First-principles data

1. bond-breaking step CH₃OH* → CH₃* + OH* on Rh(111) with a pre-adsorbed (EtCp) layer of 1.9 nm⁻², periodic surface cell of 1.57 square nanometres: RPBE//rev-vdW-DF2 barrier height from the adsorbed reactant to the transition state 2.32 eV, Ea,rev (from separately adsorbed products) 2.01 eV, energy of the activated complex relative to the reactant in the gas phase 2.34 eV